DFT results

Within r²SCAN, a Ga atom (bonded to 4 O; 3.95 Å from the defect) at interstitial H (charge -1; as a hydroxyl; nearest metals Ga at 2.4 Å, In at 2.6 Å, In at 2.7 Å, Ga at 2.7 Å and Ga at 2.9 Å) in amorphous InGaZnO4 of low density (5.53 g/cm³) (remark: not checked against measurements; a learned potential made the glass; metals trap two of the electrons, and in HSE06 such forms are almost never as stable as charge +1; without the cell's charged background, about 0.2 eV higher per unit of positive charge; with the core hole its sign may differ) is found to have an initial-state Ga 1s binding-energy shift (relative to its element's mean in the defect-free film) of -0.22 eV and an initial-state Ga 1s binding-energy shift (relative to the same atom without the defect) of -0.44 eV.